## (0001)-oriented wurtzite Ga0.67Sc0.33N between short-circuited aluminum-terminated NiAl(001) electrodes, 8 cation layers thick, ordered alloy with zigzag minority-cation chains, CsCl-type NiAl strained to match the film, abrupt interfaces, single domain
PBEsol with a finer k-mesh on r²SCAN+rVV10 geometries results
remark: the same calculation in HSE06 missed its lab check
electron SBH at the interface on the tail side of the polarization vector: 0.66 eV
electron barrier height for polarization directed toward the interface: 1.56 eV
φ_Bp at the interface where P points from the electrode into the film: 2.40 eV
p-type SBH (polarization into the interface): 1.50 eV

## 4H-SiC in P63mc, Al on Si's site next to Be on Si's site, in its lowest form at each charge
r2SCAN meta-GGA results
remark: the spin is unsure; the pair may not be bound; its two charges lie on unlike sites or axes; not checked against measurements
(2-/1-) charge transition level above the VBM: 0.72 eV
pressure derivative of the (-1/-2) level position above the valence-band maximum: 4 meV/GPa
∂(E_CBM − ε(-1/-2))/∂P: -2 meV/GPa

## amorphous InGaZnO4 (cooled at 3 K/ps), O atom (bonded to 2 In, 1 Ga and 1 Zn; to 2 In and 1 Ga without the defect; 2.90 Å from the defect) at an O vacancy (charge 0; the missing O was bonded to 2 In and 2 Zn; nearest metals In at 1.9 Å, In at 1.9 Å, Zn at 2.2 Å, Zn at 2.3 Å and Ga at 3.4 Å)
HSE06 on r²SCAN geometries results
remark: such values missed their lab check; a learned potential made the glass; the sign means little, as η is near 1
electric quadrupole coupling constant C_Q of the O-17 nucleus: -2.78 MHz

## (001)-oriented monoclinic HfO2 on amorphous SiO2, O atom (bonded to 1 Si at 1.60 Å and 1 Hf at 1.97 Å with an angle of 136°; 2.5 Å from the defect's centre; 0.8 Å into the amorphous SiO2 from the interface) at interstitial H (charge -1; 1.5 Å into the amorphous SiO2 from the interface) in a stack
HSE06 ΔSCF results
remark: atoms' shifts narrowly missed their lab check; one small model of the interface; atoms move off their sites; includes this model's interface dipole
O 1s binding energy shift with respect to the average peak position within the monoclinic HfO2 without the defect: -0.56 eV